When Mg4Te3S in Pmn21 is calculated with r2SCAN+rVV10, the rms atomic displacement of magnesium per Cartesian direction at 298 K is 0.135 Å, the rms atomic displacement of tellurium per Cartesian direction at 298 K is 0.126 Å and the rms atomic displacement of sulfur per Cartesian direction at 298 K is 0.118 Å. When Cs3(B12H12)I in R-3m is calculated with r²SCAN, the rms atomic displacement of cesium per Cartesian direction at 298 K is 0.214 Å, the rms atomic displacement of boron per Cartesian direction at 298 K is 0.157 Å, the rms atomic displacement of hydrogen per Cartesian direction at 298 K is 0.218 Å and the rms atomic displacement of iodine per Cartesian direction at 298 K is 0.156 Å. We ran r2SCAN+rVV10 on Rb2CdCl2F2 in I4/mmm and found that its rms atomic displacement of rubidium per Cartesian direction at 298 K is 0.134 Å, its rms atomic displacement of cadmium per Cartesian direction at 298 K is 0.103 Å, its rms atomic displacement of chlorine per Cartesian direction at 298 K is 0.136 Å and its rms atomic displacement of fluorine per Cartesian direction at 298 K is 0.142 Å. We ran r²SCAN on PbGaO(BO3) in Pnma and found that its rms atomic displacement of lead per Cartesian direction at 298 K is 0.088 Å, its rms atomic displacement of gallium per Cartesian direction at 298 K is 0.077 Å, its rms atomic displacement of boron per Cartesian direction at 298 K is 0.078 Å and its rms atomic displacement of oxygen per Cartesian direction at 298 K is 0.088 Å. We ran r²SCAN on Ba5Gd8Zn4O21 in I4/m and found that its rms atomic displacement of barium per Cartesian direction at 298 K is 0.088 Å, its rms atomic displacement of gadolinium per Cartesian direction at 298 K is 0.065 Å, its rms atomic displacement of zinc per Cartesian direction at 298 K is 0.076 Å and its rms atomic displacement of oxygen per Cartesian direction at 298 K is 0.088 Å. We ran r²SCAN on Ca2BiInO6 in P21/c and found that its rms atomic displacement of calcium per Cartesian direction at 298 K is 0.089 Å, its rms atomic displacement of bismuth per Cartesian direction at 298 K is 0.058 Å, its rms atomic displacement of indium per Cartesian direction at 298 K is 0.064 Å and its rms atomic displacement of oxygen per Cartesian direction at 298 K is 0.094 Å. When Ta2Ir2InSb in I-42d is calculated with r²SCAN, the rms atomic displacement of tantalum per Cartesian direction at 298 K is 0.056 Å, the rms atomic displacement of iridium per Cartesian direction at 298 K is 0.057 Å, the rms atomic displacement of indium per Cartesian direction at 298 K is 0.064 Å and the rms atomic displacement of antimony per Cartesian direction at 298 K is 0.060 Å. When K3Ho(PO4)2 in P21/m is calculated with r²SCAN, the rms atomic displacement of potassium per Cartesian direction at 298 K is 0.112 Å, the rms atomic displacement of holmium per Cartesian direction at 298 K is 0.076 Å, the rms atomic displacement of phosphorus per Cartesian direction at 298 K is 0.073 Å and the rms atomic displacement of oxygen per Cartesian direction at 298 K is 0.104 Å.